RPBE//rev-vdW-DF2 gives the step N2H4* + O* → NH2NH* + OH* on Mo(110) with a preadsorbed O coverage of 6.2 nm⁻² (1.12 nm² cell) an energy barrier measured from the isolated adsorbed reactants of 0.83 eV, a reverse barrier height, Eb,rev, from products at infinite separation on the surface of 1.31 eV and a ΔEa,app (covered − clean), with gas-phase reference states of 0.75 eV. PBEsol gives monoclinic ZrO2 (P21/c) alloyed with Ba and Ta at 3.12% and 6.25% of the metal sites, respectively (stress-free, one quasi-random Zr29Ta2BaO64 cell) an average clamped static dielectric constant of 21.9, a smallest principal component of the clamped static dielectric tensor of 17.6, an intermediate principal static dielectric constant (strain-clamped) of 23.2 and a largest principal static relative permittivity ε^S of 25.1.